DFT results

## OH/H-terminated Si(100)-(2×1) (one of each per dimer, all OH on the same side of the dimer row), Al atom (bonded to 2 C and Cl, and to O of the surface) of intact adsorbed AlMe2Cl, 0.85 nm⁻² coverage
r2SCAN+rVV10 results
shortest Al–C bond: 1.95 angstrom
maximum Al–C bond length: 1.96 angstrom
Al–Cl bond length: 2.20 angstrom
Al(adsorbate)-O(surface) bond distance: 1.91 angstrom
vertical offset Δz from the highest non-H atom of the pre-adsorption surface: 1.5 angstrom